{"formula": "4H-SiC", "sg": "P6₃mc", "case": "magnesium–carbon complex (Mg_Si–C_Si), 4H polytype, charge 0, spin 1, on the hexagonal site of Si and the quasi-cubic site of Si, about C1 symmetry, nucleus: C with 3 Si at 1.85 Å and 1 Mg at 2.17 Å, 3.15 Å from the atom with the most spin", "xc": "DD-PBE0 on HSE06 geometries", "remark": "the ground state is unsure", "¹³C isotropic hyperfine parameter a_iso [MHz]": 16.8, "dipolar part of the ¹³C hyperfine interaction, (A∥ − A_iso)/2 [MHz]": 19.8, "Voronoi spin population of the atom [electrons]": 0.417}
{"formula": "C", "sg": "Fd3̄m", "case": "magnesium-vacancy complex (V_C–Mg_C), charge -2, spin 1, about D3d symmetry, nucleus: C with 4 C at 1.53 to 1.55 Å, 2.42 Å from the atom with the most spin, mean of 12 alike", "xc": "PBEsol on HSE06 geometries", "¹³C isotropic hyperfine parameter a_iso [MHz]": 5.23, "dipolar part of the ¹³C hyperfine interaction, (A∥ − A_iso)/2 [MHz]": 1.13, "Voronoi spin population of the atom [electrons]": 0.016}